Computed values

According to r²SCAN+rVV10, the Wulff shape of α-PbO2-type (Pbcn) GeO2 (with water at a chemical potential of -1.0 eV from a free molecule's energy at 0 K, built from the faces (001), (100), (110)) (remark: not checked against measurements) has a fractional surface area of the (110) facets of 76 %, a fractional surface area of the (001) facets of 24 % and a fractional surface area of the (100) facets of 0.0 %.